Q: What does optB86b-vdW give for AbBcBbA BcCaCcB-stacked bilayer WSi2N4 with parallel layer orientation (under 4 GPa of vertical compressive stress, atomic planes lettered upward, capitals mark anions) (remark: not checked against measurements)?
A: The calculated E_gap is 1.74 eV.

Task: estimate the DFT-LDA result for the AbC BcA-stacked HfSSe/SnS2 heterobilayer with HfSSe on top, ordered S-Hf-Se from the bottom (stacking notation starts at the bottom, capitals mark anions, common in-plane lattice imposed on the layers) (remark: not checked against measurements).
Answer: calculated E_gap 0.31 eV

Q: What does r²SCAN give for tetragonal (P42/nmc) HfO2 co-doped with 6.25 at.% Al and 3.12 at.% Mo (cation basis) (0 GPa, Hf29Al2MoO64 quasirandom supercell, single configuration) (remark: not checked against measurements; the tetragonal cell is distorted, and is tetragonal only on average)?
A: The calculated E_gap (counting any defect levels) is 2.61 eV.

Q: What does rev-vdW-DF2 give for a 5-layer stack of InSe in AbbA BccB AbbA CaaC AbbA stacking (sites lettered from the bottom, anions in capitals) (remark: not checked against measurements)?
A: The calculated E_gap is 0.52 eV.

Task: estimate the HSE06 on r2SCAN+rVV10 geometries result for AlN in the flat-layer P6_3/mmc-type hexagonal structure (planarity imposed), with Mg on 16.7% and Zr on 16.7% of cation sites (on a wurtzite-phase (0001) template at +3% epitaxial strain, single quasirandom Al32Mg8Zr8N48 supercell) (remark: this method missed its lab check).
Answer: calculated E_gap (counting any defect levels) 1.75 eV

Q: What does HSE06 on r2SCAN+rVV10 geometries give for PbTiO3 perovskite (Cm-symmetry film with +2% equibiaxial strain in the (111) plane) (remark: not checked against measurements)?
A: The calculated E_gap is 3.01 eV.

Task: estimate the HSE06 on r2SCAN+rVV10 geometries result for polar Pca2₁ Hf0.75Zr0.25O2 containing Ba on 3.12% of cation sites together with compensating O-site vacancies on 1.56% of O sites (zero stress, single Hf23Zr8BaO63 SQS, homogeneous polarization switching via Pbcm, O ions crossing the cation planes).
Answer: calculated E_gap (at the transition state) 5.14 eV

Task: estimate the HSE result for wurtzite Zn0.67Mg0.33O with substitutional Na on 8.33% of cations, charge-compensated by O vacancies on 4.17% of the O sublattice (0 GPa, Zn28Mg16Na4O46 quasirandom supercell, single configuration) (remark: this method missed its lab check).
Answer: calculated E_gap (counting any defect levels) 3.03 eV

Q: What does r²SCAN give for P42/nmc tetragonal Hf0.5Zr0.5O2:(Y,Cl), Y on 6.25% of cation sites, Cl on 3.12% of anion sites (0 GPa, Hf15Zr15Y2O62Cl2 quasirandom supercell, single configuration) (remark: not checked against measurements; the tetragonal cell is distorted, and is tetragonal only on average)?
A: The calculated E_gap (counting any defect levels) is 4.30 eV.

Q: What does HSE06 on r2SCAN+rVV10 geometries give for AlN in the flat-layer P6_3/mmc-type hexagonal structure (planarity imposed), with Zn on 8.33% and Zr on 8.33% of cation sites (on a wurtzite-phase (0001) template at -2% epitaxial strain, single quasirandom Al40Zn4Zr4N48 supercell) (remark: this method missed its lab check)?
A: The calculated E_gap (counting any defect levels) is 2.99 eV.

Q: What does HSE06 on r2SCAN+rVV10 geometries give for Be-Si co-doped wurtzite GaN with 25% Be and 25% Si on the cation sites (unstressed, one Ga24Be12Si12N48 SQS, +P to −P along the lowest unconstrained path located, 48 f.u. switched)?
A: The calculated E_gap (at the transition state) is 3.90 eV.

Q: What does HSE06 on r2SCAN+rVV10 geometries give for defective TiO2 (structure type α-PbO2) with 1 O missing and 1 Ti substituted by Sr in 12 f.u. (minimum-energy configuration among those examined, symmetry P1, at zero applied stress) (remark: not checked against measurements; the α-PbO2-type cell is partly reconstructed; the α-PbO2-type cell's phonons weren't tested)?
A: The calculated E_gap is 4.16 eV.

Task: estimate the HSE06 on r2SCAN+rVV10 geometries result for Mg-Hf co-doped wurtzite AlN with 8.33% Mg and 8.33% Hf on the cation sites ((0001) film, -3% biaxial strain, one Al40Mg4Hf4N48 SQS, lowest-barrier unconstrained switching path found, 48 f.u.).
Answer: calculated E_gap (at the transition state) 3.44 eV

Q: What does rev-vdW-DF2 give for a van der Waals bilayer of WSSe in AbA BcB registry with the S sides of its two S-W-Se layers facing each other (under 8 GPa of vertical compressive stress, atomic planes lettered upward, capitals mark anions) (remark: not checked against measurements)?
A: The calculated E_gap is 0.60 eV.

Task: estimate the r2SCAN+rVV10 result for non-polar orthorhombic (Pbcn) HfO2 with Y on 12.5% of the cation sites and Mo on 6.25% of the cation sites (stress-free, one quasi-random Hf26Y4Mo2O64 cell) (remark: not checked against measurements).
Answer: calculated E_gap (counting any defect levels) 2.53 eV

Task: estimate the HSE06 on r2SCAN+rVV10 geometries result for Ca-Zr co-doped wurtzite AlN with 8.33% Ca and 8.33% Zr on the cation sites ((0001) film, -2% biaxial strain, one Al40Ca4Zr4N48 SQS, lowest-barrier unconstrained switching path found, 48 f.u.).
Answer: calculated E_gap (at the transition state) 3.74 eV

Q: What does r2SCAN+rVV10 give for the AbC BcA-stacked HfSSe/HfS2 heterobilayer with HfSSe on top, ordered Se-Hf-S from the bottom (stacking notation starts at the bottom, capitals mark anions, common in-plane lattice imposed on the layers) (remark: not checked against measurements)?
A: The calculated E_gap is 0.93 eV.

Task: estimate the r2SCAN+rVV10 result for the antipolar Pbca phase of HfO2 with La substituted on 6.25% of the cation sites and 1.56% of the O sites vacant for charge compensation (lattice-matched to the polar phase's (111) plane under +1% biaxial strain, own minimum-energy orientation, cation disorder from a single Hf30La2O63 SQS) (remark: not checked against measurements).
Answer: calculated E_gap (counting any defect levels) 4.24 eV

Task: estimate the HSE06 on r2SCAN+rVV10 geometries result for RbNbO3 with the ilmenite structure (relaxed to zero stress, R-3 symmetry) (remark: not checked against measurements; the ilmenite-type cell's phonons weren't tested).
Answer: calculated E_gap 5.49 eV

Q: What does HSE06 on r2SCAN+rVV10 geometries give for KNbO3 perovskite ((110) film, biaxial in-plane strain of -2%, Amm2 symmetry) (remark: not checked against measurements)?
A: The calculated E_gap is 3.30 eV.

Task: estimate the HSE06 on r2SCAN+rVV10 geometries result for monolayer AlInS2Se in the α-In2Se3 structure (bottom to top: S-Al-Se-In-S) (reversed form, fourfold metal above, in the cell of the polar form with fourfold metal below) (remark: not checked against measurements).
Answer: calculated E_gap 2.24 eV

Q: What does HSE06 on r2SCAN+rVV10 geometries give for polar Pca2₁ Hf0.5Zr0.5O2 containing Sr on 3.12% of cation sites together with compensating O-site vacancies on 1.56% of O sites ((111) layer under equibiaxial strain of 0%, one Zr16Hf15SrO63 special quasi-random cell, domain-wall-free polarization reversal through the tetragonal phase)?
A: The calculated E_gap (at the transition state) is 5.43 eV.

Q: What does HSE06 on r2SCAN+rVV10 geometries give for Pca2₁ Hf0.5Zr0.5O2 with 12.5% Ti on the cation sites ((111) layer under equibiaxial strain of +2%, one Hf14Zr14Ti4O64 special quasi-random cell, domain-wall-free polarization reversal through the tetragonal phase)?
A: The calculated E_gap (at the transition state) is 4.74 eV.

Q: What does HSE06 on r2SCAN+rVV10 geometries give for polar Pca2₁ ZrO2 containing La on 6.25% of cation sites together with compensating O-site vacancies on 1.56% of O sites ((001) layer under equibiaxial strain of +2%, one Zr30La2O63 special quasi-random cell, domain-wall-free polarization reversal through the tetragonal phase)?
A: The calculated E_gap (at the transition state) is 4.95 eV.

Q: What does HSE06 on r2SCAN+rVV10 geometries give for a bilayer of GaSe-type In2SSe (S-In-In-Se from the bottom) in AbbA CbbC stacking (stacking notation starts at the bottom, capitals mark anions) (remark: not checked against measurements)?
A: The calculated E_gap is 2.02 eV.

Task: estimate the r2SCAN+rVV10 result for AlN in the flat-layer P6_3/mmc-type hexagonal structure (planarity imposed), with Zn on 16.7% and Si on 16.7% of cation sites (on a wurtzite-phase (0001) template at -3% epitaxial strain, single quasirandom Al32Zn8Si8N48 supercell) (remark: the same calculation in HSE06 missed its lab check).
Answer: calculated E_gap (counting any defect levels) 2.62 eV

Task: estimate the HSE result for tetragonal (P42/nmc) ZrO2 co-doped with 6.25 at.% Mg and 6.25 at.% W (cation basis) (0 GPa, Zr28Mg2W2O64 quasirandom supercell, single configuration) (remark: not checked against measurements; the tetragonal cell is distorted, and is tetragonal only on average).
Answer: calculated E_gap (counting any defect levels) 4.50 eV

Task: estimate the r2SCAN+rVV10 result for NaTaO3 perovskite ((111)-oriented film under -2% biaxial strain, space group P21/c) (remark: not checked against measurements).
Answer: calculated E_gap 3.41 eV

Q: What does HSE06 on r2SCAN+rVV10 geometries give for Ga2S2Se quintuple layer of α-In2Se3 type (Se-Ga-S-Ga-S from the top) (relaxed from a polar start, tetrahedral metal below and octahedral metal above) (remark: not checked against measurements)?
A: The calculated E_gap is 1.85 eV.

Task: estimate the HSE06 on r2SCAN+rVV10 geometries result for Na-In co-doped wurtzite ZnO with 25% Na and 25% In on the cation sites (0 GPa, Zn24Na12In12O48 quasirandom supercell, single configuration) (remark: this method missed its lab check).
Answer: calculated E_gap (counting any defect levels) 1.72 eV

Task: estimate the r²SCAN result for GaN in the flat-layer P6_3/mmc-type hexagonal structure (planarity imposed), with Be on 4.17% and Ge on 4.17% of cation sites (0 GPa, Ga44Be2Ge2N48 quasirandom supercell, single configuration) (remark: the same calculation in HSE06 missed its lab check).
Answer: calculated E_gap (counting any defect levels) 1.86 eV

Q: What does r2SCAN+rVV10 give for the 180-degree domain wall lying in (010) in ferroelectric Pca21 HfO2 (Pbca-like wall (tetragonal mode reversed, polar layers in register), εa = 0%, εb = -3%) (remark: not checked against measurements)?
A: The calculated E_gap (of a single domain, on the supercell's k-mesh) is 4.93 eV and the calculated E_gap (with the walls, on the supercell's k-mesh) is 4.90 eV.